Computed values

HSE06 ΔSCF on r²SCAN+rVV10 geometries predicts that a surface O atom (bonded to Zn and Ga, and to Si of the adsorbate; 0.5 Å below the adsorbate-free surface's top heavy atom) beside intact adsorbed SiH(NMe2)3 on pristine am-InGaZnO4 surface (coverage 0.86 per nm²) (remark: its lab check passed, but had no case like this; one small patch, and a learned potential made the glass; at best metastable, as a reacted form is lower; a bond of the surface opens) has an O 1s binding energy (referenced to the vacuum level of the adsorbate-free surface, calibrated to one measured line) of 535.86 eV and an O 1s core-level shift with respect to the substrate line of -0.18 eV. transition-state theory on rev-vdW-DF2//r²SCAN+rVV10 gives MoO2Cl2 adsorbed on a full inhibitor layer of 1,2,4-triazole (bound by triazole + OH* → C2H2N3* + H2O; 3.4 per nm²) on amorphous SiO2 with 4.1×10¹⁴ OH/cm² (1.45 nm² cell, gas at 10 Pa) (remark: not checked against measurements; one patch of a glass that a learned potential made; the slab has a lower form; with estimated vibrations) a log10 of the equilibrium fractional coverage of the molecular (non-dissociated) precursor state at 400 °C, ignoring its reactions of -7.1.